- rock-salt tantalum(IV) carbide in Fm-3m, No. 225, (1 0 0) surface, slab: large: r2SCAN meta-GGA adsorption energy of H by r2SCAN -0.03 eV
- Nb<sub>2</sub>Ti<sub>5</sub>O<sub>14</sub> in P4<sub>2</sub>/mnm, No. 136: r2SCAN meta-GGA density 4.72 g/cm³, energy above competing phases 13 meV/atom, cohesive energy 6.79 eV/atom
- WZrO<sub>4</sub> in P2/c, No. 13: r²SCAN+rVV10 largest atomic moment 0.75 μB, magnetisation 0.00 T, lead of parallel spins over the best other order -6 meV per magnetic atom
- MAX-phase AlTi<sub>2</sub>N, (10-10) surface: RPBE adsorption energy of O by RPBE -2.31 eV
- 2H-tungsten(IV) selenide, substitutional Nb on the W site: a hydrogen-like model (on r²SCAN+rVV10's band mass) (remark: a hydrogen-like estimate) defect's acceptor level, above the valence-band top 0.09 eV, defect's deepest level, from the nearer band edge 0.09 eV
- scheelite-type silver pertechnetate, (1 1 2) surface: r²SCAN+rVV10 (remark: about 0.6 eV less on a face of like energy) semilocal electron affinity 5.66 eV, semilocal ionisation energy 7.22 eV
- Sc<sub>6</sub>AsSe<sub>3</sub> in P2<sub>1</sub>/m, No. 11: r2SCAN meta-GGA formation energy -1.35 eV per atom
- Zn<sub>23</sub>Gd<sub>6</sub> in Fm-3m, No. 225: DFT (PBEsol) mean surface energy of the equilibrium shape 1.299 J/m², flatness of the equilibrium shape 1, elongation of the equilibrium shape 1, sphericity of the equilibrium shape 0.98, formation energy of a 5 nm particle -0.151 eV per atom